Formula  Space group  Method  Result
Ca$_{3}$O$_{7}$Zr$_{2}$  Cmc2$_{1}$  r2SCAN  average volume per atom 13.5 A^3/atom
AgC$_{2}$O$_{6}$Sc  P6$_{3}$/m  r2SCAN  B$_{0}$ 79 GPa